Simulation summary

Crystal, System, Method, Remark, one-third of the trace of the ¹H hyperfine tensor [MHz], ¹H HFCC (smallest-magnitude principal component) [MHz], ¹H hyperfine coupling tensor principal component (intermediate in magnitude) [MHz], Principal value of A(¹H) with the largest magnitude [MHz]
a-InGaZnO4 at a low density of 5.24 g/cm³, "H atom (neighbours Zn at 1.72 Å (which has 3 O), In at 1.91 Å (3 O); nearest O at 2.70 and 2.79 Å) at an O vacancy holding one H (charge 0; as H on metal; the missing O was bonded to 1 In, 1 Ga and 1 Zn; nearest metals In at 1.5 Å, Ga at 1.8 Å, Zn at 2.2 Å, Zn at 3.4 Å and Zn at 3.5 Å)", HSE06 on r2SCAN geometries, not checked against measurements; a learned potential made the glass; this form is never the stable one in HSE06, 335, 332, 334, 338
amorphous Ga-Zn oxide (Ga:Zn = 1:5), "H atom (neighbours Zn at 1.58 Å (which has 2 O), Ga at 1.85 Å (4 O); nearest O at 2.48 and 2.56 Å) at an O vacancy with one H 2.4 Å away (charge 0; as H on metal; the missing O was bonded to 1 Ga and 3 Zn; the metals nearest to the vacant site are Ga at 1.7 Å, Zn at 2.1 Å, Zn at 2.1 Å, Zn at 2.5 Å and Ga at 3.2 Å)", DFT-r2SCAN, not checked against measurements; a learned potential made the glass; this form is never the stable one in HSE06, 43.7, 41.4, 43.2, 46.4